Formula; Symmetry; Method; Result
Be3Bi2P4; P21212; r2SCAN+rVV10; mean atomic volume 20.1 Å³/atom
Y3CuO5; No. 12; DFT-r2SCAN; ΔH_f -3.20 eV/atom
Ti2TaC; No. 65; DFT-r2SCAN; ΔH_f -0.47 eV/atom
Li2MgCdHfO5; No. 1; DFT-r2SCAN; ΔH_f -2.61 eV/atom
Chevrel-phase NiMo6Te8; No. 2; DFT-r2SCAN; ΔH_f -0.19 eV/atom
MnSi2B2O8; No. 147; r2SCAN+U; "theoretical density 3.33 g/cm^3; energy relative to the most stable decomposition products 27 meV/atom"
BeF2 (beryllium fluoride); No. 122; DFT-HSE06; calculated direct band gap 10.75 eV
BeSb2; No. 166; HSE06 with spin-orbit coupling; "SOC-induced band gap narrowing (HSE06) 0.00 eV; HSE06 band gap without SOC 0.00 eV"